Computed values

According to r2SCAN+U, Fe12O13 (P-1) has a net moment of 0.00 μB per atom. According to HSE, Si13As9 (P2/m, No. 10) has a calculated least direct gap of 1.06 eV. At the r2SCAN+rVV10 level, ordered Hg0.25Cd0.75Se(114) surface (I-42m, No. 121) shows a surface energy of 0.50 J/m². According to HSE, ordered In0.5Al0.5Sb (I-42d, No. 122) has an energy of formation of -0.26 eV per atom.